Computed values

formula & symmetry & case & method & remark & vertical emission energy if radiative (electron capture at charge -1) [eV] \\
\hline
monoclinic HfO2 & P21/c, monoclinic & Be(Hf), net magnetization 1 μB (q = -1), 0 μB (q = -2) & DD-r2SCAN & it has rearranged away from the named sites; one charge is never the lowest (negative U); such values missed their lab check & 3.65 \\